When BaCuSn (C2/m) is calculated with N12, the DOS within ~0.2 eV of E<sub>F</sub> is 0.579 states/eV per atom.
When In2GaAs3 (R3) is calculated with HSE12, the calculated widest gap in the density of states around E<sub>F</sub> is 0.759 eV and the calculated electronic gap between occupied and empty levels is 0.759 eV.